First-principles data

FeCs2F6 (space group I4/mmm, no. 139) | DFT-PBE | maximum atomic magnetic moment μ_max: 1.59 μ_B | magnetization: 0.12 T
SnBaNa2Te4 (space group I-42m, no. 121) | HSEsol | ΔH_f: -1.02 eV/atom